Calculated properties

## HfTa2C2 (Immm), dilute O solute
DFT-r2SCAN results
E_sol(O_C): -3.48 eV
solution energy of O on the C site at saturation: 2.34 eV
change in supercell volume on replacing one carbon atom with oxygen: -2.3 Å3

## ZrAl4C4 (P-3m1), dilute O solute
DFT-r2SCAN results
E_sol(O_C): -5.99 eV
solution energy of O on the C site at saturation: -0.73 eV
change in supercell volume on replacing one carbon atom with oxygen: -4.1 Å3

## C₂SiTi₃ MAX phase, O at infinite dilution
DFT-PBEsol results
E_sol(O_C): -4.60 eV
solution energy of O on the C site at saturation: 0.15 eV
change in supercell volume on replacing one carbon atom with oxygen: -2.6 Å3

## Ta3C (R-3m), dilute O solute
DFT-r2SCAN results
E_sol(O_C): -3.74 eV
solution energy of O on the C site at saturation: 0.63 eV
change in supercell volume on replacing one carbon atom with oxygen: -0.8 Å3